Sc2Ba2O5 in Pbam
functional: HSE06
calculated widest DOS gap near the Fermi level EF: 4.181 eV
calculated E_gap (HOMO-LUMO): 4.181 eV

BiInK2Cl6 in R3, neutral K self-interstitial (K(i)), 30-atom simulation cell
functional: MN15
calculated widest DOS gap near the Fermi level EF: 2.206 eV
calculated E_gap (HOMO-LUMO): 0.000 eV
total spin magnetic moment of the cell: 1 μB
maximum site-projected spin moment: 0.468 μB

Sn3S2Se4, neutral Sn-on-Se antisite (site 2 of 2) in a sheet, 27-atom cell
functional: PBEsol
calculated widest DOS gap near the Fermi level EF: 0.419 eV
calculated E_gap (HOMO-LUMO): 0.419 eV

ZnYPS, ultrathin sheet
functional: HSE06
calculated widest DOS gap near the Fermi level EF: 1.930 eV
calculated E_gap (HOMO-LUMO): 1.930 eV

SnGe5 in P2_1
functional: HSE06
calculated widest DOS gap near the Fermi level EF: 0.645 eV
calculated E_gap (HOMO-LUMO): 0.645 eV

MnPbNa2Cl6 in R3
functional: HSE06
calculated widest DOS gap near the Fermi level EF: 4.520 eV
calculated E_gap (HOMO-LUMO): 4.520 eV
maximum site-projected spin moment: 4.630 μB

LaTeO4F in C2/m, neutral missing O atom (v(O)) (site 3 of 3), 28-atom simulation cell
functional: PBE0
calculated widest DOS gap near the Fermi level EF: 4.889 eV
calculated E_gap (HOMO-LUMO): 4.889 eV

CdZnS2 in Cm, neutral Cd vacancy (site 2 of 2), 32-atom cell
functional: HISS
calculated widest DOS gap near the Fermi level EF: 2.331 eV
calculated E_gap (HOMO-LUMO): 0.222 eV
maximum site-projected spin moment: 0.473 μB